HSE06-D3//r2SCAN+rVV10 run on ZnEt2 adsorbed on clean GaSb(110), coverage 0.63 per nm², intact (remark: the same calculation in r2SCAN+rVV10 missed its lab check; at best metastable, as a reacted form is lower in r2SCAN+rVV10) finished: adsorption energy, defined as E(adsorbate/surface) − E(surface) − E(free adsorbate) = -1.14 eV
optB88-vdW//rev-vdW-DF2 run on MoCl4* on CH3-precovered Si-terminated t-MoSi2(112) (6.5 CH3 per nm²), 1.24 nm² cell (remark: the same calculation in rev-vdW-DF2 missed its lab check on clean surfaces; the surface itself rearranges; the layer rearranges into a higher form than its reference, and a lower one may exist; the layer has a lower arrangement that the search missed; may include a further rebuilding of the surface) finished: energy of adsorption (negative = exothermic) = -0.92 eV
r2SCAN+rVV10 run on CO2 adsorbate on a clean GaN(10-10) substrate, coverage 1.01 per nm², intact (remark: not checked against measurements) finished: adsorption energy, defined as E(adsorbate/surface) − E(surface) − E(free adsorbate) = -1.82 eV
rev-vdW-DF2 run on WBr5* on N(CH3)2-precovered Si-terminated t-WSi2(112) (3.2 N(CH3)2 per nm²), 1.24 nm² cell (remark: this method missed its lab check on clean surfaces) finished: energy of adsorption (negative = exothermic) = -1.77 eV, weakening of adsorption relative to the clean surface (positive if weaker) = 1.65 eV
rev-vdW-DF2//r2SCAN+rVV10 run on RuCp2 adsorbed on fluorinated bixbyite In2O3(111), with 10.1 F per nm², coverage 0.56 per nm², intact (remark: not checked against measurements; the gap nearly closes, so it's sensitive to the cell and method; one of several forms of this termination) finished: adsorption energy, defined as E(adsorbate/surface) − E(surface) − E(free adsorbate) = -0.75 eV
RPBE-D3//r2SCAN+rVV10 run on SiHCl3 adsorbate on a clean GaAs(110) substrate, coverage 0.74 per nm², intact (remark: the same calculation in r2SCAN+rVV10 missed its lab check; at best metastable, as a reacted form is lower in r2SCAN+rVV10) finished: adsorption energy, defined as E(adsorbate/surface) − E(surface) − E(free adsorbate) = -0.39 eV
RPBE//rev-vdW-DF2 run on AlHI2 adspecies on the Al termination of Ni2Al3(10-11) (remark: the same calculation in rev-vdW-DF2 missed its lab check) finished: energy of adsorption (negative = exothermic) = -1.87 eV, formation energy w.r.t. Al(s) + HI(g) + H2(g) = -3.32 eV
HSE06-D3//r2SCAN+rVV10 run on HBr adsorbed on Si(111), with one OH on each top Si atom, coverage 0.87 per nm², intact (remark: not checked against measurements; an idealized termination; at best metastable, as a reacted form is lower in r2SCAN+rVV10) finished: adsorption energy, defined as E(adsorbate/surface) − E(surface) − E(free adsorbate) = -0.24 eV
ωB97M-V//r2SCAN+rVV10 run on EtOH adsorbed on amorphous Si3N4 with 4.3 F and 4.3 NH per nm², coverage 0.86 per nm², intact (remark: not checked against measurements; one small patch, and a learned potential made the glass; the surface is metastable, as it has a lower form) finished: adsorption energy, defined as E(adsorbate/surface) − E(surface) − E(free adsorbate) = -0.71 eV
ωB97M-V//r2SCAN+rVV10 run on XeF2 on the clean wurtzite ZnO(10-10) surface, coverage 0.75 per nm², intact (remark: not checked against measurements; at best metastable, as a reacted form is lower in r2SCAN+rVV10) finished: adsorption energy, defined as E(adsorbate/surface) − E(surface) − E(free adsorbate) = -0.86 eV
RPBE-D3//r2SCAN+rVV10 run on ZnEt2 adsorbed on bare amorphous HfO2, coverage 0.84 per nm², intact (remark: not checked against measurements; one small patch, and a learned potential made the glass; at best metastable, as a reacted form is lower in r2SCAN+rVV10) finished: adsorption energy, defined as E(adsorbate/surface) − E(surface) − E(free adsorbate) = -1.15 eV
r2SCAN+rVV10 run on acetic acid adsorbed on clean Ru(10-10), coverage 1.09 per nm², intact (remark: this method missed its lab check) finished: adsorption energy, defined as E(adsorbate/surface) − E(surface) − E(free adsorbate) = -1.34 eV